Crystal & Symmetry & Case & Theory & Result & observed \\
\hline
BaLi4P2 & I41/amd, No. 141 & (110) facet, 8.2 Å thick layer & PBEsol & mean distance to the nearest neighbour 2.439 Å; distance between the film's outermost nuclei 6.598 Å; shortest distance between two atoms 2.261 Å & - \\
stannic oxide (SnO2) & P3221, No. 154 & (0001) facet, 6.4 Å thick layer & PBE & electron affinity 6.6 eV & SnO2 (P42/mnm): electron affinity = 4.9 eV \\